Formula	Space group	System	Theory	Cell volume per atom [Å³/atom]
Co4NiSi10	Immm	-1.6% biaxial strain in the (001) plane	DFT (r2SCAN)	12